Computed values

| Compound | Symmetry | Method | Remark | Result |
|---|---|---|---|---|
| PbB2GeO6 | R-3 | DFT-HSE06 | - | calculated smallest direct gap 6.040 eV |
| Na2SiSeO6 | R3 | DFT-r2SCAN | without LO-TO splitting | top optical phonon 777 cm⁻¹ |